DFT results

fcc Ca [Fm-3m], (331) surface | r2SCAN+rVV10 | E$_{vac}$ − E$_F$: 2.91 eV; vs expt.: Ca (Fm-3m): work function = 2.76 eV (thermionic)
hexagonal PZr [P6$_3$/mmc], (10-12) slab | DFT (r2SCAN) | E$_{vac}$ − E$_F$: 3.18 eV